Calculated properties

Q: What does HSE06 give for Si on W's site in free-standing monolayer 2H-WS2 (remark: not checked against measurements)?
A: The formation energy when neutral (from diamond-structure Si and bcc W) is 4.43 eV.

Task: estimate the rev-vdW-DF2 on r²SCAN+rVV10 geometries result for the reaction Si-O + HBr → Si-Br + H-O of one molecule with one Si-O bond in organosilicate glass (SiCOH) with two methyl groups to three Si (modelled as Si27C18O45H54) (lowest found in a search over such bonds) (remark: barely checked against measurements; the glass is a bond-switching model; probably about 0.2 eV too low, to judge by coupled cluster on molecules).
Answer: TS energy (relative to the isolated molecule and bare glass) 0.72 eV

Q: What does r²SCAN+rVV10 give for the reaction Si-N + H2S → Si-SH + H-N of one molecule with one Si-N bond in Si3N4 in the amorphous state (at one 1.81 Å bond picked as typical, with the attacked Si bonded to 4 N, and the leaving N to 3 Si at angles of 114° and 125° to the bond) (remark: a learned potential made the glass; other bonds change too)?
A: The ΔZPE of the pre-reaction complex (vs. free molecule + bare glass) is 0.16 eV and the zero-point contribution to the energy of reaction (referenced to the isolated molecule and pristine glass) is 0.19 eV.

Task: estimate the ωB97M-V//r²SCAN+rVV10 result for the reaction Ru(PhEt)(Et-chd·H)* + H2 → RuH(PhEt)(Et-chd·H)* + H* (with that H on an atom that held the fragment) on methylated amorphous SiO2 (a model of SiOCH), with 2.8 Si-CH3 and 1.4 OH per nm², carrying the product of O-H* + Ru(PhEt)(Et-chd) → O-Ru(PhEt)(Et-chd·H)* (1.45 nm² cell) (remark: not checked against measurements; a product has no bond to the surface, and might desorb; one patch of a glass that a learned potential made; other bonds change too; the slab may have a lower form).
Answer: ΔE, separated reactants → adsorbed products -0.67 eV

Q: What does r²SCAN+rVV10 give for polar orthorhombic Hf0.5Zr0.5O2 (space group Pca2_1) with 12.5% of the cations replaced by In and 12.5% by Nb (stress-free, one quasi-random Hf12Zr12In4Nb4O64 cell, uniform polarization reversal with the polar and spacer layers swapping roles)?
A: The average anion displacement relative to the cations is 0.570 Å and the effective charge per anion over the polarisation reversal path is -1.96 e.

Q: What does r²SCAN-D4/SMD//B3LYP-D4 with no outer waters give for the aqueous conversion of [Bi(NH3)4(H2O)4]³⁺ (distorted dodecahedral, singlet) to [Bi(NH3)4]³⁺ (seesaw, singlet) (balanced by liquid water) (remark: not checked against measurements)?
A: The ΔG°(25 °C) is 13.6 kJ/mol.

Q: What does transition-state theory on rev-vdW-DF2//r²SCAN+rVV10 give for the reaction Hf(NMe2)4 → C8H23HfN4* + H* (by C-H scission; Hf(NMe2)4 = tetrakis(dimethylamido)hafnium) at a full inhibitor layer of methanethiol (bound by MeSH → CH3S* + ½ H2; 6.1 per nm²), less one molecule per cell, on Cu(111) (clean surface) (1.48 nm² cell, gas at 10 Pa) (remark: not checked against measurements; the inhibitors move aside, over an unknown barrier; with estimated vibrations)?
A: The Arrhenius activation energy for reaction from the adsorbed state (250 °C) is 0.60 eV, the log10 k_fwd (k_fwd in s⁻¹, adsorbed reactant) at 250 °C is 7.3 and the log10 of the reactive sticking coefficient at 250 °C is -12.9.

Q: What does r2SCAN give for a Zn atom (bonded to 3 O; 3.44 Å from the defect) at interstitial H (charge -1; as H on metal; nearest metals In at 1.8 Å, In at 2.1 Å, Ga at 3.3 Å, Zn at 3.4 Å and In at 3.6 Å) in amorphous In-Ga-Zn-O (In:Ga:Zn = 2:2:1) (remark: not checked against measurements; a learned potential made the glass; usually not the lowest form at this charge; without the cell's charged background, about 0.2 eV higher per unit of positive charge; with the core hole its sign may differ)?
A: The initial-state zinc 1s core-electron binding energy minus its mean value in the film without defects is -0.03 eV and the change in the atom's initial-state Zn 1s binding energy on introducing the defect is -0.14 eV.